Formula; Symmetry; Case; Method; Result; experiment
In5Sn; C2/m; +1.5% biaxial strain in the (010) plane; LAK; density of states within about 0.2 eV of the Fermi level 0.467 states/eV per atom; -
CdI2-type iron(II) bromide; -; -; PW91; "density of states within about 0.2 eV of the Fermi level 0.901 states/eV per atom; mean Fermi velocity 1.321 10⁵ m/s; spin polarisation near the Fermi level -100 %; largest spin moment on one atom 3.555 μB"; ordered moment = 4.4 μB (CdI2 type, for Fe, extrapolated to 0 K)